First-principles data

Formula	Space group	Case	experiment	Method	Curie temperature by linear response [K]
orthorhombic FeCuNa₃O₄	C222₁	transition: Curie	-	r²SCAN linear response, Monte Carlo	295
Mn2CoRh	Fm-3m	transition: Curie	-	PBE linear response, Monte Carlo	602
inverse spinel Fe₂NiO₄	Imma	transition: Curie	Fe2NiO4 (spinel, Fd-3m): Curie temperature = 858 K (inverse spinel)	r²SCAN linear response, Monte Carlo	831
rhombohedral Co₄FeMnTi₂	R3̄m	transition: Curie	-	PBE linear response, Monte Carlo	1129
rhombohedral SnInNi₄Mn₂	R3̄m	transition: Curie	-	PBE linear response, Monte Carlo	413
monoclinic Mn₃Sr₅As₂F₁₀	Cm	transition: Curie	-	PBE+U linear response, Monte Carlo	240
hexagonal RuCrBa₂O₆	P6₃mc	transition: Curie	-	r²SCAN linear response, Monte Carlo	604
cubic ZnRh₂Co	Fm3̄m	transition: Curie	-	PBE linear response, Monte Carlo	860
cubic BeCo₂Fe	Fm3̄m	transition: Curie	-	PBE linear response, Monte Carlo	920